Computed values

Calculations on the (101) surface of Co2CuAl3 in P4/mmm (8.1 Å film) with MS1 yield a theoretical E$_g$ of 0.00 eV.
Calculations on the (101) TiNiSi$_2$ surface in #129 (9.8 Å thick layer) with DFT-HSE06 yield a DOS near E$_F$ (about ±0.2 eV) of 0.422 states/eV per atom.
With PET-OMat-S (machine-learned potential), we obtain for a neutral vacancy on the Te sublattice (site 2 of 2) in Hf$_3$PtS$_4$Te$_4$ in #10 (24-atom supercell, referenced to the pure elements) (remark: doubtful: it includes the strain energy of another functional's geometry) an E$_f$ of 1.98 eV.
With MS-B86bl, we obtain for a neutral Ag antisite on the Te site in Pd$_4$Ag$_3$Te in #139 (32-atom supercell) a DOS near E$_F$ (about ±0.4 eV) of 0.385 states/eV per atom.